Simulation summary

compound  space group  method  softest optical mode frequency at q = 0 (negative if unstable) [cm^-1]
S2Te2Y3  C2/m, No. 12  PBEsol  64.84
Au2Pd5Sb  I4/mmm, No. 139  PET-OMat-S (machine-learned potential)  78.54
C3W4  R-3m, No. 166  PBEsol  58.55
wolframite-type gallium niobate  -  SevenNet-l3i5 (machine-learned potential)  122.9
Ba2GaPdRh  P4/nmm, No. 129  PBEsol  19.49
AuIrTi4  P4/mmm, No. 123  PBEsol  69.52
Co5Mn6Ni  Immm, No. 71  PBEsol  145.8
NbW3  Fm-3m, No. 225  PBEsol  171.9